α-cristobalite SiO2(101) with 4.9 single silanols per nm², C atom (in C12H33N4Ti; bonded to 2 H, N and C; C-N 1.49 Å, C-C 1.52 Å) of reacted Ti(NEtMe)4 (turned into C12H33N4Ti (with H from the slab, on O)), coverage 0.61 per nm²; PBEsol ΔSCF on r2SCAN+rVV10 geometries (remark: not checked against measurements; other products may be lower); core-level C 1s binding-energy shift (relative to C bonded to 2 H, N and C in gaseous Ti(NEtMe)4): 0.49 eV
hydroxylated (-111) surface of monoclinic HfO2 with 2.3 terminal and 2.3 bridging OH groups per nm², C atom (in C3H5O2; bonded to 2 O and C) of reacted EtCOOH (split into C3H5O2 (on Hf) and H (on O)), adsorption density 0.76 nm⁻²; HSE06 ΔSCF on r2SCAN+rVV10 geometries (remark: not checked against measurements; other products may be lower; less sure, as electrons probably drifted into a level that the hole pulls down); core-level C 1s binding-energy shift (relative to C bonded to 2 O and C in gaseous EtCOOH): -1.12 eV
hydroxylated (-111) surface of monoclinic ZrO2 with 4.5 bridging OH groups per nm², C atom (in C2H7NOZr; bonded to 3 H and N; one of 2 alike) of the adsorbed product of the step (O)2Zr(NMe2)2* + H2O → (O)2Zr(NMe2)(OH)* + HNMe2 (earlier: Zr(NMe2)4 binds at O-H and loses NMe2 as HNMe2, then the grafted group loses NMe2 as HNMe2 to another O-H), adsorption density 0.75 nm⁻²; PBEsol ΔSCF on r2SCAN+rVV10 geometries (remark: not checked against measurements; the product may have lower forms); change in C 1s binding energy from that of C bonded to 3 H and N in tetrakis(dimethylamino)zirconium vapour: -1.27 eV
F-covered Si(100)-p(2×1) with all dimers doubly occupied (one F per dimer Si), C atom (in CH3; bonded to 3 H, and to Si of the surface) of reacted AlMe3 (split into C2H6AlF (with F from the slab, on F) and CH3 (on Si)), adsorption density 0.85 nm⁻²; r2SCAN ΔSCF on r2SCAN+rVV10 geometries (remark: not checked against measurements; other products may be lower); C 1s core-electron binding energy shift (ΔCEBE) relative to C attached to 3 H and Al in an isolated Al(CH3)3 molecule: 0.48 eV; C 1s core-level shift in the initial-state approximation, referenced to C bonded to 3 H and Al in gaseous Al(CH3)3: 2.39 eV; final-state (screening) part of the C 1s shift (relative to C bonded to 3 H and Al in gaseous AlMe3): -1.91 eV
pristine Cu(111), C atom (bonded to H and 2 N; C-N 1.32 to 1.34 Å) of intact adsorbed 1,2,4-triazole, adsorption density 1.14 nm⁻²; PBEsol ΔSCF on r2SCAN+rVV10 geometries (remark: not checked against measurements; a charge-transfer final state, so the main line may lie higher); core-level C 1s binding-energy shift (relative to C bonded to H and 2 N in gaseous triazole, 1.32 and 1.34 Å from its heavy neighbours, after adding the adsorbate-free surface's work function): -1.36 eV
pristine Ru(0001), C atom (in C6H7; bonded to 3 C, and to Ru of the surface) of reacted Pt(MeCp)Me3 (split into C2H6Pt (on Ru), C6H7 (on Ru) and CH3 (on Ru)), adsorption density 0.99 nm⁻²; PBEsol ΔSCF on r2SCAN+rVV10 geometries (remark: not checked against measurements; other products may be lower); core-level C 1s binding-energy shift (relative to C bonded to 3 C and Pt in gaseous Pt(MeCp)Me3, after adding the adsorbate-free surface's work function): -1.18 eV
diamond (carbon), O(C)-Sn(C) pair, charge 0, atom: C with 3 C at 1.49 to 1.56 Å and 1 Sn at 2.24 Å, 2.2 Å from the defect; PBEsol ΔSCF on r2SCAN geometries (remark: such values missed their lab check); change in carbon 1s binding energy from its perfect-crystal value: -2.26 eV
pristine Ir(111), C atom (bonded to 3 H and C) of intact adsorbed acetic acid, adsorption density 0.98 nm⁻²; PBEsol ΔSCF on r2SCAN+rVV10 geometries (remark: not checked against measurements; the hole is probably overscreened in this small cell; a charge-transfer final state, so the main line may lie higher); C 1s binding energy shift with respect to C bound to 3 H and another C in gaseous AcOH (adsorbate-free surface's work function added): -0.31 eV
pristine Mo(110), C atom (bonded to 3 H and N; one of 6 alike) of intact adsorbed HfCp(NMe2)3, adsorption density 0.89 nm⁻²; r2SCAN ΔSCF on r2SCAN+rVV10 geometries (remark: not checked against measurements); C 1s binding energy shift with respect to C bound to 3 H and one N in gaseous CpHf(NMe2)3 after addition of the adsorbate-free surface's work function: -0.29 eV; initial-state part of the C 1s shift (relative to C bonded to 3 H and N in gaseous HfCp(NMe2)3, after adding the adsorbate-free surface's work function): 2.24 eV; final-state (screening) part of the C 1s shift (relative to C bonded to 3 H and N in gaseous HfCp(NMe2)3, after adding the adsorbate-free surface's work function): -2.53 eV
CuAu-I ordered InGaAs2 (P-4m2), C on As's site next to interstitial H, In and Ga in alternate (001) planes (the real alloy is mostly random), charge 0, atom: C with 1 H at 1.11 Å, 1 Ga at 2.00 Å and 2 In at 2.22 to 2.23 Å, part of the defect; HSE06 ΔSCF on r2SCAN geometries (remark: such values missed their lab check; one k-point can split like atoms by about 0.3 eV); C 1s core-level binding energy shift relative to substitutional C on the As site in charge state -1: 0.06 eV
Si-terminated bare CoSi2(111) surface (outermost trilayer Si-Co-Si), C atom (in C2H6N; bonded to 3 H and N; one of 2 alike) of reacted Ta(NMe2)5 (split into C8H24N4Ta (on Co and Si) and C2H6N (on Si)), adsorption density 0.91 nm⁻²; RPBE ΔSCF on r2SCAN+rVV10 geometries (remark: not checked against measurements; other products may be lower); C 1s core-level shift (CLS) referenced to C bonded to 3 H and N in a free Ta(NMe2)5 molecule, with the adsorbate-free substrate's work function added: -0.22 eV
bare (10-10) face of AlN, C atom (in C4H13N2Si; bonded to 3 H and N; one of 4 alike) of reacted SiH(NMe2)3 (split into C4H13N2Si (on Al and N) and C2H6N (on Al)), adsorption density 1.08 nm⁻²; r2SCAN ΔSCF on r2SCAN+rVV10 geometries (remark: not checked against measurements; other products may be lower); ΔEB(C 1s) relative to gas-phase 3DMAS (C bound to 3 H and N): -0.22 eV; initial-state C 1s binding-energy shift vs. C bound to 3 H and N in gas-phase tris(dimethylamino)silane (TDMAS): 0.81 eV; final-state (screening) part of the C 1s shift (relative to C bonded to 3 H and N in gaseous SiH(NMe2)3): -1.03 eV
a-Al2O3 (7.2 OH/nm²), C atom (in C12H33HfN4; bonded to 3 H and N; one of 4 alike) of reacted Hf(NEtMe)4 (turned into C12H33HfN4 (with H from the slab, on O)), adsorption density 0.45 nm⁻²; r2SCAN ΔSCF on r2SCAN+rVV10 geometries (remark: not checked against measurements; one small patch, and a learned potential made the glass; the surface is metastable, as it has a lower form; other products may be lower); C 1s core-level shift relative to C bonded to 3 H and one N in gas-phase Hf(NEtMe)4: -0.13 eV; initial-state C 1s binding energy shift with respect to C bound to 3 H and N in gaseous TEMAH: 0.54 eV; final-state component of ΔBE(C 1s) vs. C bound to 3 H and N in Hf(NEtMe)4(g): -0.67 eV
bare amorphous InGaZnO4, C atom (bonded to 3 H and C) of intact adsorbed acetic acid, coverage 0.86 per nm²; PBEsol ΔSCF on r2SCAN+rVV10 geometries (remark: not checked against measurements; one small patch, and a learned potential made the glass; at best metastable, as a reacted form is lower); C 1s BE shift (reference: C attached to C and 3 H in AcOH vapor): -0.57 eV
Si0.5Ge0.5(100)-(2×1), with one H on each dimer atom, C atom (in C9H24HfN3; bonded to 3 H and N; one of 3 alike) of the adsorbed product of the step Si-H* + Hf(NEtMe)4 → Si-Hf(NEtMe)3* + HNEtMe, coverage 0.82 per nm²; HSE06 ΔSCF on r2SCAN+rVV10 geometries (remark: not checked against measurements; one random arrangement of the alloy; the product may have lower forms); C 1s core-level shift relative to C bonded to 3 H and one N in gas-phase Hf(NEtMe)4: -0.46 eV
structurally distorted (100)-oriented cubic TaN with a bare surface, C atom (in CH3In; bonded to 3 H and In) of reacted InMe3 (split into CH3In (on Ta) and 2 × CH3 (on Ta)), adsorption density 0.65 nm⁻²; PBEsol ΔSCF on r2SCAN+rVV10 geometries (remark: not checked against measurements; the thin slab distorts; the surface is metastable, as it has a lower form; the slab is probably too thin, so it may be 0.4 eV off; other products may be lower; the hole is probably overscreened in this small cell; a charge-transfer final state, so the main line may lie higher); C 1s binding energy shift with respect to C bound to 3 H and one In in gaseous trimethylindium after addition of the adsorbate-free substrate's work function: -1.47 eV
nitrided SiO2 on 4H-SiC(11-20), C atom (bonded to 4 Si at 1.88 to 1.89 Å; 6.8 Å into the 4H-SiC from the interface) in a stack; HSE06 ΔSCF (remark: atoms' shifts narrowly missed their lab check; one small model of the interface); C 1s CLS vs. mean BE inside 4H-SiC: -0.01 eV
clean NiSi(010) surface (indexed in Pnma with b as the shortest axis), C atom (in CH3; bonded to 3 H, and to Si of the surface) of reacted AlMe3 (split into C2H6Al (on Ni and Si) and CH3 (on Si)), adsorption density 0.89 nm⁻²; RPBE ΔSCF on r2SCAN+rVV10 geometries (remark: not checked against measurements; the thin slab distorts; the surface is metastable, as it has a lower form; other products may be lower); ΔEB(C 1s) relative to C bound to 3 H and Al in gaseous Me3Al, after adding the work function Φ of the adsorbate-free surface: -1.31 eV
bare (110) face of NiAl, C atom (bonded to O and 2 C, and to Ni of the surface; one of 2 alike) of intact adsorbed hexafluoroacetylacetone (enol), adsorption density 1.08 nm⁻²; PBEsol ΔSCF on r2SCAN+rVV10 geometries (remark: not checked against measurements); core-level C 1s binding-energy shift (relative to C bonded to O and 2 C in gaseous Hhfac, 1.31, 1.36 and 1.52 Å from its heavy neighbours, after adding the adsorbate-free surface's work function): -3.45 eV
bare (100) face of TiN, C atom (in C3H7Cl2Si; bonded to 2 H and 2 C) of reacted Si(nPr)Cl3 (split into C3H7Cl2Si (on Ti) and Cl (on Ti)), adsorption density 0.86 nm⁻²; PBEsol ΔSCF on r2SCAN+rVV10 geometries (remark: not checked against measurements; other products may be lower; the hole is probably overscreened in this small cell; a charge-transfer final state, so the main line may lie higher); core-level C 1s binding-energy shift (relative to C bonded to 2 H and 2 C in gaseous Si(nPr)Cl3, after adding the adsorbate-free surface's work function): -2.50 eV
β-Si3N4(0001) with 6.0 NH2 and 6.0 NH per nm², C atom (in C6H20N4Ta; bonded to 3 H and N; one of 6 alike) of the adsorbed product of the step N-Ta(NMe2)4* + NH3 → N-Ta(NH2)(NMe2)3* + HNMe2 (earlier: Ta(NMe2)5 binds at N-H and loses NMe2 as HNMe2), coverage 0.67 per nm²; HSE06 ΔSCF on r2SCAN+rVV10 geometries (remark: not checked against measurements; the product may have lower forms); core-level C 1s binding-energy shift (relative to C bonded to 3 H and N in gaseous Ta(NMe2)5): -0.85 eV